Computed values

Compound, Symmetry, Functional, Result
RbMnCrS2, P42/mmc, r²SCAN, magnetic moment 0.00 μB/atom
tetragonal Mn2PtSn, -, PBE, E_form -0.14 eV/atom
K2LiAlH6, R-3m, PBE, calculated bandgap energy 2.58 eV
LiMnSb, P4222, r²SCAN+rVV10, maximum local magnetic moment 4.27 Bohr magnetons; saturation magnetization 0.00 T; FM stabilisation energy against the most favourable competing order -253 meV per magnetic atom